DFT results

C14H16O (space group P-1) | r2SCAN+rVV10 shifted to the HSE06 gap | static refractive index n(0): 1.72 | electronic part of the relative permittivity (ε_el): 2.97 | index of refraction at 589 nm: 1.76 | birefringence in the long-wavelength limit: 0.248 | optical anisotropy Δn (589 nm): 0.283 | ν_d: 29
triclinic Mo4V8Ga3S24 (space group P1) | r2SCAN shifted to the HSE06 gap | static refractive index n(0): 3.29 | electronic part of the relative permittivity (ε_el): 10.8 | index of refraction at 589 nm: 3.88 | birefringence in the long-wavelength limit: 0.078 | optical anisotropy Δn (589 nm): 0.412 | direct absorption onset at α = 1 μm⁻¹: 1.27 eV
monoclinic PbFe3O13P3 (space group P21/m) | r2SCAN+U shifted to the HSE06 gap | static refractive index n(0): 1.90 | electronic part of the relative permittivity (ε_el): 3.60 | index of refraction at 589 nm: 1.96 | birefringence in the long-wavelength limit: 0.028 | optical anisotropy Δn (589 nm): 0.038 | ν_d: 17
trigonal CdMg2Cs3F9 (space group P-3m1) | r2SCAN shifted to the HSE06 gap | static refractive index n(0): 1.55 | electronic part of the relative permittivity (ε_el): 2.40 | index of refraction at 589 nm: 1.56 | birefringence in the long-wavelength limit: 0.000 | optical anisotropy Δn (589 nm): 0.000 | ν_d: 88
monoclinic C16H21N3 (space group Cc) | r2SCAN+rVV10 shifted to the HSE06 gap | static refractive index n(0): 1.69 | electronic part of the relative permittivity (ε_el): 2.85 | index of refraction at 589 nm: 1.72 | birefringence in the long-wavelength limit: 0.089 | optical anisotropy Δn (589 nm): 0.098 | ν_d: 32
monoclinic SnLiRbSe2 (space group C2/m) | r2SCAN+rVV10 shifted to the HSE06 gap | static refractive index n(0): 2.46 | electronic part of the relative permittivity (ε_el): 6.07 | index of refraction at 589 nm: 2.80 | birefringence in the long-wavelength limit: 0.425 | optical anisotropy Δn (589 nm): 0.699 | direct absorption onset at α = 1 μm⁻¹: 2.23 eV
orthorhombic MnPb5Sb2O11 (space group Cmcm) | r2SCAN+U shifted to the HSE06 gap | static refractive index n(0): 2.29 | electronic part of the relative permittivity (ε_el): 5.23 | index of refraction at 589 nm: 2.39 | birefringence in the long-wavelength limit: 0.043 | optical anisotropy Δn (589 nm): 0.056 | direct absorption onset at α = 1 μm⁻¹: 3.07 eV
monoclinic NiZnEu2O6 (space group P21/c) | r2SCAN+U shifted to the HSE06 gap | static refractive index n(0): 2.58 | electronic part of the relative permittivity (ε_el): 6.66 | index of refraction at 589 nm: 2.82 | birefringence in the long-wavelength limit: 0.055 | optical anisotropy Δn (589 nm): 0.083 | direct absorption onset at α = 1 μm⁻¹: 2.77 eV
CsAcW2O7 (space group P4/mmm) | r2SCAN+U shifted to the HSE06 gap | static refractive index n(0): 2.16 | electronic part of the relative permittivity (ε_el): 4.67 | index of refraction at 589 nm: 2.31 | birefringence in the long-wavelength limit: 0.006 | optical anisotropy Δn (589 nm): 0.114 | direct absorption onset at α = 1 μm⁻¹: 2.04 eV
RbMg2Cl5 (space group Cmcm) | r2SCAN+rVV10 shifted to the HSE06 gap | static refractive index n(0): 1.69 | electronic part of the relative permittivity (ε_el): 2.87 | index of refraction at 589 nm: 1.71 | birefringence in the long-wavelength limit: 0.008 | optical anisotropy Δn (589 nm): 0.009 | ν_d: 50
CdGaPS (space group R3m) | r2SCAN shifted to the HSE06 gap | static refractive index n(0): 2.67 | electronic part of the relative permittivity (ε_el): 7.11 | index of refraction at 589 nm: 2.96 | birefringence in the long-wavelength limit: 0.012 | optical anisotropy Δn (589 nm): 0.105 | direct absorption onset at α = 1 μm⁻¹: 2.19 eV
Sr2Ca2P2O (space group I4/mmm) | r2SCAN shifted to the HSE06 gap | static refractive index n(0): 2.51 | electronic part of the relative permittivity (ε_el): 6.30 | index of refraction at 589 nm: 2.84 | birefringence in the long-wavelength limit: 0.073 | optical anisotropy Δn (589 nm): 0.193 | direct absorption onset at α = 1 μm⁻¹: 1.90 eV
monoclinic C9H5BrO2 (space group P21) | r2SCAN+rVV10 shifted to the HSE06 gap | static refractive index n(0): 1.89 | electronic part of the relative permittivity (ε_el): 3.58 | index of refraction at 589 nm: 1.96 | birefringence in the long-wavelength limit: 0.338 | optical anisotropy Δn (589 nm): 0.381 | ν_d: 17
tetragonal ZnSb2 (space group P43212) | r2SCAN+rVV10 shifted to the HSE06 gap | static refractive index n(0): 3.51 | electronic part of the relative permittivity (ε_el): 12.3 | index of refraction at 589 nm: 4.54 | birefringence in the long-wavelength limit: 0.053 | optical anisotropy Δn (589 nm): 0.161 | direct absorption onset at α = 1 μm⁻¹: 1.52 eV
orthorhombic MnKF3 (space group Pnma) | r2SCAN+U shifted to the HSE06 gap | static refractive index n(0): 1.47 | electronic part of the relative permittivity (ε_el): 2.17 | index of refraction at 589 nm: 1.48 | birefringence in the long-wavelength limit: 0.002 | optical anisotropy Δn (589 nm): 0.002 | ν_d: 75; vs experimental value: MnKF3 (Pm-3m): electronic permittivity 2.07 (infrared reflection); MnKF3 (cubic, Pm-3m): refractive index 1.4454 (at 643.3 nm, 298 K)
BaLaBiNiO6 (space group P1) | r2SCAN+U shifted to the HSE06 gap | static refractive index n(0): 2.27 | electronic part of the relative permittivity (ε_el): 5.15 | index of refraction at 589 nm: 2.43 | birefringence in the long-wavelength limit: 0.054 | optical anisotropy Δn (589 nm): 0.066 | direct absorption onset at α = 1 μm⁻¹: 2.61 eV
cubic Al6Cd4O12S (space group I-43m) | r2SCAN shifted to the HSE06 gap | static refractive index n(0): 1.72 | electronic part of the relative permittivity (ε_el): 2.96 | index of refraction at 589 nm: 1.75 | ν_d: 33 | direct absorption onset at α = 1 μm⁻¹: 4.45 eV | calculated onset energy in excess of the band gap E_g: 0.09 eV
monoclinic SrCo3P4O14 (space group P21/c) | r2SCAN+U shifted to the HSE06 gap | static refractive index n(0): 1.69 | electronic part of the relative permittivity (ε_el): 2.86 | index of refraction at 589 nm: 1.71 | birefringence in the long-wavelength limit: 0.021 | optical anisotropy Δn (589 nm): 0.023 | ν_d: 65
orthorhombic CmTeI (space group Pmmn) | r2SCAN+rVV10 shifted to the HSE06 gap | static refractive index n(0): 2.54 | electronic part of the relative permittivity (ε_el): 6.47 | index of refraction at 589 nm: 2.88 | birefringence in the long-wavelength limit: 0.249 | optical anisotropy Δn (589 nm): 0.474 | direct absorption onset at α = 1 μm⁻¹: 2.56 eV
BiCdO2I (space group P21/m) | r2SCAN shifted to the HSE06 gap + SOC | static refractive index n(0): 2.32 | electronic part of the relative permittivity (ε_el): 5.40 | index of refraction at 589 nm: 2.46 | birefringence in the long-wavelength limit: 0.119 | optical anisotropy Δn (589 nm): 0.139 | ν_d: 12
MnScInSe3 (space group P21/m) | r2SCAN+rVV10 shifted to the HSE06 gap | static refractive index n(0): 2.87 | electronic part of the relative permittivity (ε_el): 8.26 | index of refraction at 589 nm: 3.41 | birefringence in the long-wavelength limit: 0.070 | optical anisotropy Δn (589 nm): 0.091 | direct absorption onset at α = 1 μm⁻¹: 2.05 eV
Na2AsS3 (space group C2/m) | r2SCAN shifted to the HSE06 gap | static refractive index n(0): 2.11 | electronic part of the relative permittivity (ε_el): 4.44 | index of refraction at 589 nm: 2.21 | birefringence in the long-wavelength limit: 0.140 | optical anisotropy Δn (589 nm): 0.122 | ν_d: 13
hexagonal MoWSe2S2 (space group P-6m2) | r2SCAN+rVV10 shifted to the HSE06 gap | static refractive index n(0): 3.52 | electronic part of the relative permittivity (ε_el): 12.4 | index of refraction at 589 nm: 4.38 | birefringence in the long-wavelength limit: 0.747 | optical anisotropy Δn (589 nm): 1.484 | direct absorption onset at α = 1 μm⁻¹: 1.81 eV
trigonal Ra3Te2Se (space group P-3m1) | r2SCAN+rVV10 shifted to the HSE06 gap | static refractive index n(0): 2.25 | electronic part of the relative permittivity (ε_el): 5.07 | index of refraction at 589 nm: 2.42 | birefringence in the long-wavelength limit: 0.007 | optical anisotropy Δn (589 nm): 0.006 | ν_d: 8.3